Calculated properties

Calculations on a neutral H interstitial in Zr6CoSe2 in P31m (27-atom cell) with r2SCAN yield a density of states within about 0.4 eV of the Fermi energy of 0.629 states/eV per atom. With PET-OMat-S (machine-learned potential), we obtain for Pt3AuSb8 in R-3 a lowest q = 0 optical phonon frequency ν_opt (minus sign if imaginary) of 62.25 cm-1. Calculations on Te on the S site (next to 1 Cu and 3 Ti) in Cu₂Ti₃CrS₈ in R3̄m, no. 166 (sublattice concentration 1/16) with SOGGA11 (remark: not the ground state) yield a density of states within about 0.4 eV of the Fermi energy of 0.458 states/eV per atom and a largest local spin magnetic moment μ_spin of 2.717 μ_B. With evGW0@r2SCAN, we obtain for Ca2SnS4 in Pbam a calculated widest band gap in the vicinity of the Fermi level of 2.020 eV and a calculated E_LUMO − E_HOMO of 2.020 eV. When Ca2SnS4 (orthorhombic) is measured, the band gap is 2.32 eV. With LDA, we obtain for K4I3Cl in Pm-3m an average volume per atom of 37.3 Å³/atom. With r2SCAN, we obtain for a neutral Cu vacancy in Li2Cu2TeO6 in C2/m (33-atom cell, from the pure elements) a formation enthalpy of 2.40 eV. With r2SCAN+SOC, we obtain for Al on the Si site (4-fold site) in La₂Au₄GaSi₃ in C222, no. 21 (sublattice concentration 1/9) a density of states within about 0.4 eV of the Fermi energy of 0.325 states/eV per atom. With r2SCAN, we obtain for the (11-20) surface of ZnMoF6 in R-3 (7.8 Å film) a largest local spin magnetic moment μ_spin of 1.664 μ_B. With vdW-DF3-opt2, we obtain for the (010) surface of YBiO4 in C2/c (11.0 Å film) (remark: doubtful: it includes the strain energy of another functional's geometry) a γ_surf of 1.45 J/m2. With PBEsol, we obtain for the (110) surface of FeRhPd in P4/nmm, no. 129 (3.8 Å thick film) a mean NN distance of 2.498 Å, a film thickness measured between the outermost atomic centers of 1.910 Å and a shortest nearest-neighbor distance of 2.472 Å. With PBEsol0, we obtain for Ca2La2AlGaS8 in Pm a calculated band gap E_g of 3.10 eV. Calculations on Ba substituting for Y (15-fold site) in Y5Si3 in P63/mcm (1 in 20) with HSE06 yield an energy of substitution of 1.91 eV.